{"compound": "Co3Al2B2", "space_group": "#65", "system": "(111)-oriented surface", "method": "r2SCAN+rVV10", "work function Φ [eV]": 5.0}